Q: What does AM05 give for a substitutional K impurity at the Na site in NaGaCl<sub>4</sub> in P2<sub>1</sub>2<sub>1</sub>2<sub>1</sub>, #19 (1 of 4 replaced) (remark: doubtful: it includes the strain energy of another functional's geometry)?
A: The energy of substitution is -0.68 eV.

Q: What does r2SCAN meta-GGA give for a substitutional In impurity at the Al site in LaGaAl in P6<sub>3</sub>/mmc, #194 (1 of 8 replaced)?
A: The energy of substitution is -0.01 eV.

Q: What does HSE06 hybrid DFT give for a substitutional Ca impurity at the Cu site in chalcopyrite CuGaS<sub>2</sub> (1 of 10 replaced) (remark: doubtful: it includes the strain energy of another functional's geometry)?
A: The energy of substitution is -0.35 eV.

Q: What does r2SCAN meta-GGA give for a substitutional Pb impurity at the Ga site in Ti<sub>3</sub>GaC in R-3m, #166 (1 of 7 replaced)?
A: The energy of substitution is 0.86 eV.

Q: What does vdW-DF3-opt2 give for a substitutional Ge impurity at the Ga site (site 1 of 2) in AgGa<sub>2</sub>Se<sub>4</sub> in I-4, #82 (1 of 10 replaced) (remark: doubtful: it includes the strain energy of another functional's geometry)?
A: The energy of substitution is 0.16 eV.

Task: estimate the vdW-DF2 result for a substitutional Bi impurity at the S site (next to 3 Pt) in Sn<sub>2</sub>PtS<sub>2</sub>Se<sub>4</sub> in P3m1, #156 (1 of 8 replaced).
Answer: energy of substitution 0.20 eV

Q: What does HSE06 hybrid DFT give for a substitutional Ba impurity at the Ca site in CaSc<sub>2</sub>In<sub>3</sub> in P4/mmm, #123 (1 of 4 replaced)?
A: The energy of substitution is 0.30 eV.

Task: estimate the PET-OMat-S (machine-learned potential) result for a substitutional In impurity at the Ga site in ordered Fe<sub>2</sub>Ga<sub>0.5</sub>Al<sub>2.5</sub> in P4/mmm, #123 (1 of 4 replaced).
Answer: energy of substitution 0.45 eV

Task: estimate the r2SCAN+SOC result for a substitutional Cd impurity at the In site (site 2 of 2) in Y<sub>3</sub>Sc<sub>2</sub>In<sub>2</sub>N<sub>7</sub> in Imm2, #44 (1 of 4 replaced) (remark: doubtful: it includes the strain energy of another functional's geometry).
Answer: energy of substitution 1.95 eV

Q: What does r2SCAN meta-GGA give for a substitutional Sb impurity at the Se site in TiSn<sub>3</sub>S<sub>6</sub>Se<sub>2</sub> in R-3m, #166 (1 of 4 replaced)?
A: The energy of substitution is 1.56 eV.

Task: estimate the r2SCAN meta-GGA result for a substitutional Ge impurity at the Ga site in LaZn<sub>5</sub>Ga<sub>2</sub> in Immm, #71 (1 of 8 replaced).
Answer: energy of substitution 0.21 eV

Q: What does optB88-vdW give for Zn substituting for In in MgInGaO4 in Imma (1 in 4) (remark: doubtful: it includes the strain energy of another functional's geometry)?
A: The energy of substitution is 1.28 eV.

Task: estimate the PET-OMat-S (machine-learned potential) result for a substitutional In impurity at the Al site in 2H-CuAlO<sub>2</sub> in P6<sub>3</sub>/mmc, #194 (1 of 18 replaced).
Answer: energy of substitution 4.85 eV

Task: estimate the r2SCAN meta-GGA result for Se substituting for Si in 2H-SiC in P63mc (1 in 18).
Answer: energy of substitution 6.61 eV

Task: estimate the AM05 result for a substitutional Mo impurity at the Cr site in C15 TiCr<sub>2</sub> (1 of 16 replaced).
Answer: energy of substitution 0.37 eV

Task: estimate the DFT (PBEsol) result for Al substituting for In in Ti3InS6 in R-3 (1 in 4).
Answer: energy of substitution -0.04 eV

Q: What does HSE06 hybrid DFT give for a substitutional Ga impurity at the Sn site in Hf<sub>6</sub>MnSn<sub>2</sub> in P-62m, #189 (1 of 6 replaced) (remark: doubtful)?
A: The energy of substitution is -0.01 eV.

Task: estimate the DFT (PBEsol) result for a substitutional Br impurity at the S site (next to 4 Sn and 2 Sr) in SrSnS<sub>2</sub> in Pmc2<sub>1</sub>, #26 (1 of 16 replaced) (remark: doubtful).
Answer: energy of substitution 0.31 eV

Task: estimate the PET-MAD-S 1.6 (machine-learned potential) result for a substitutional Ge impurity at the As site (site 2 of 2) in Ga<sub>6</sub>P<sub>3</sub>As<sub>2</sub>Sb in Cm, #8 (1 of 6 replaced).
Answer: energy of substitution 1.13 eV

Q: What does DFT-LDA give for Cu substituting for Pt (site 3 of 4) in Ti2Pt9Pd in P4/mmm (1 in 18) (remark: doubtful: it includes the strain energy of another functional's geometry)?
A: The energy of substitution is 0.50 eV.

Task: estimate the r2SCAN meta-GGA result for F substituting for O (next to 1 Ga and 1 Nb) in Ba2GaNbO6 in P4/mmm (1 in 24).
Answer: energy of substitution -0.92 eV

Task: estimate the r2SCAN meta-GGA result for As substituting for Cu in Cu3N in Pm-3m (1 in 24).
Answer: energy of substitution 2.36 eV

Task: estimate the DFT (PBEsol) result for a substitutional F impurity at the O site in CsRb<sub>2</sub>IrO<sub>4</sub> in I-4m2, #119 (1 of 16 replaced).
Answer: energy of substitution -1.88 eV

Task: estimate the r2SCAN+D3(BJ)+SOC result for a substitutional Sr impurity at the Rb site in RbF<sub>2</sub> in I4/mmm, #139 (1 of 8 replaced).
Answer: energy of substitution -6.37 eV